Crystal, Case, Theory, Remark, Result
"interstitial O at the Σ23 (5 -14 3)/(-5 -13 6) asymmetric GB of bcc Mo, θ = 40.5°", "MLIP stability rank 36/86 (rank 1 most stable), solute coverage 0.66 atoms/nm²", LAK + Landauer transport, the same calculation in r2SCAN missed its lab check on pure metals' clean boundaries, ΔRA relative to the clean boundary 0.072 fΩ m²; areal resistance 1.05 fΩ m²; mean electron reflection probability for incidence from the (5 -14 3) grain 55.5 %; mean electron reflection probability for incidence from the (-5 -13 6) grain 54.7 %; Landauer conductance per unit area 0.5263 ×10¹⁵ S/m²
amorphous TiO2 with 4.1 OH per nm², "tetraisopropoxohafnium adsorbed, 1.46 nm² cell, gas at 10 Pa", transition-state theory on r2SCAN+rVV10, not checked against measurements; one patch of a glass that a learned potential made, "log10 of the equilibrium fractional coverage by the intact molecule at 250 °C, ignoring reactions 0.0"